DFT results

Crystal	Symmetry	Case	Functional	Remark	Isotropic ¹⁷O hyperfine coupling a [MHz]	Axial ¹⁷O hyperfine coupling b (A∥ = a + 2b) [MHz]	Quadrupole coupling eQVzz/h of ¹⁷O [MHz]	Field-gradient asymmetry η	Net spin on the atom (in its Voronoi cell) [electrons]	Net s spin on the atom (in its PAW sphere) [electrons]
theta-alumina	C2/m	magnesium on the aluminum site neighboring a vacancy on the oxygen sublattice, charge 0, spin 1/2, on the O site with 3 Al at a mean 1.83 Å and the Al site with 6 O at a mean 1.93 Å, about C1 symmetry, nucleus: O with 4 Al at 1.78 to 1.99 Å, 1.78 Å from the atom with the most spin	hybrid DFT (HSE06)	this charge is never the stable one	-18.1	-3.45	-1.13	0.18	0.020	0.002